DFT results

orthorhombic TiSi (titanium silicide) in Cmmm | PET-OMat-S (machine-learned potential) | E_form: -0.54 eV atom⁻¹; vs experiment: TiSi (orthorhombic, Pnma): formation enthalpy -39.2 kcal/mol
tetragonal NaZnSb (sodium zinc antimonide) in P4/nmm, (100) face, 6.6 Å thick | WC | conduction band minimum below the vacuum level: 3.21 eV
hexagonal Mn-Ir-Pt compound Mn₆IrPt in P-6m2, Cu substituting for Mn (CuMn) (site 2 of 2), 8.33% Cu doping, +1% biaxial strain in the (0001) plane | GGA-PBE (remark: doubtful) | lattice constant a: 5.250 Å
wurtzite BN, (11-20) face, 7.6 Å thick | HSE03 | conduction band minimum below the vacuum level: 2.23 eV; vs experiment: BN (cubic, F-43m): electron affinity -0.3 eV
monoclinic ordered W₀.₅Mo₀.₅S₂ in Cm, free-standing 2D crystal, thickness of 2 layers | r²SCAN+D3(BJ) | cleavage energy E_cl: 0.47 J/m2
tetragonal Zr-Ga compound ZrGa₃ in I4/mmm | GGA-PBEsol | calculated VBM–CBM gap: 0.00 eV
rhombohedral ordered Sn₀.₂Si₀.₈C in R3m, neutral C-on-Si antisite (CSi) (site 4 of 4), 30-site supercell | GGA-PBEsol | average outward breathing displacement of the defect's nearest neighbours: -0.233 Å | displacement d_max of the most displaced host atom: 0.238 Å
α-quartz SiO₂ in P3₂21, (0001) face, 11.0 Å thick | r²SCAN | calculated VBM–CBM gap: 4.22 eV; vs experiment: bulk SiO2 (quartz, P3121): band gap 9.0 eV (approximate)
W2MoSi6 in C2/m, (001) surface, 13.4 Å film | GGA-PBE | work function: 4.03 eV
W₂MoS₆ (tungsten molybdenum sulfide), free-standing 2D crystal | r²SCAN | valence band maximum below the vacuum level: 5.96 eV
ZnGeO₃ ilmenite, (11-20) face, 10.0 Å thick | r²SCAN (remark: doubtful: the cells may differ in a second way, such as a distortion that only some of them made, so their differences needn't come from the stated change) | surface energy per unit area: 1.39 J/m2
LaFe4P12 in Im-3, neutral P vacancy, 34-atom cell | GGA-PBEsol | average outward breathing displacement of the defect's nearest neighbours: 0.127 Å | displacement d_max of the most displaced host atom: 0.244 Å
CuPt-ordered GaP₀.₅As₀.₅, neutral Ga-on-P antisite (GaP), 28-atom simulation cell, with respect to the elemental phases | LDA (remark: doubtful: it includes the strain energy of another functional's geometry) | formation energy: 2.31 eV
MgPd6Au in P4/mmm, Ag substituting for Pd (next to 4 Au and 8 Pd), 1 in 24 | PET-OMat-S (machine-learned potential) | substitutional energy: 0.06 eV
monoclinic SnSSe in C2/m, free-standing 2D crystal, thickness 1 layer | PBE+D3(BJ) (remark: doubtful) | electron band mass: 0.34 mₑ
GaP (gallium phosphide), (10-10) surface slab, approximately 10 Å thick, with As on the outermost P sites | PBE0@PBE | conduction band minimum below the vacuum level: 3.16 eV
BaSrZnAs2 in P3m1, (11-20) surface, 8.7 Å film | LDA | conduction band minimum below the vacuum level: 2.70 eV
trigonal TaGe₂ (tantalum germanide) in P3₂12, neutral interstitial C atom (Cᵢ), 27-atom simulation cell, Ta-rich chemical potentials | vdW-DF-cx (remark: doubtful: it includes the strain energy of another functional's geometry) | formation energy: 3.58 eV
rhombohedral MoSTe in R3m, free-standing 2D crystal, thickness 1 layer | PBE+D3(BJ) (remark: doubtful) | valence band maximum below the vacuum level: 4.46 eV
alpha-Ti, (0001) face, 20.9 Å thick | GGA-PBE | work function: 4.42 eV; vs experiment: work function 4.45 eV (hcp, (0001) face)
monoclinic LuScFe₄O₈ (lutetium scandium iron oxide) in C2/m | HSE (remark: not the ground state) | maximum spin magnetic moment on a single atom: 3.712 μ_B
orthorhombic LaTiSi₂ (lanthanum titanium silicide) in Pmn2₁ | GGA-PBEsol | average volume per atom: 19.2 Å³ per atom
orthorhombic CoPtSi₂ (cobalt platinum silicide) in Pmc2₁, Cu substituting for Co (CuCo), 1-in-8 replacement | LDA | average DOS within approximately ±0.4 eV of the Fermi level: 0.275 states/eV per atom
InGa7Se8 in P3m1, neutral Ga vacancy (site 4 of 7), 48-atom cell, from the pure elements | LDA (remark: doubtful: it includes the strain energy of another functional's geometry) | formation energy: 2.72 eV